Calculated properties

| Formula | Space group | System | Functional | Remark | Result |
|---|---|---|---|---|---|
| Li2InSb (lithium indium antimonide) | P4/mmm, no. 123 | +1.6% isotropic strain within the (001) plane | PBE+D3(BJ) | doubtful: the k-mesh, or the interpolation on it, may be too coarse | volume 20.1 Å³/atom |
| Y-Au-Cd compound YAu2Cd | Fm-3m, no. 225 | - | MACE-MPA-0 (machine-learned potential) | without LO-TO splitting | highest-frequency Γ mode without LO–TO splitting 124 1/cm |
| TiRuTe (titanium ruthenium telluride) | F-43m, no. 216 | lattice fixed to that of TiFeTe | r2SCAN | - | calculated band-gap energy 1.02 eV |
| Sn2Pb3Si3 | R3m | - | PBE | - | calculated band-gap energy 0.00 eV |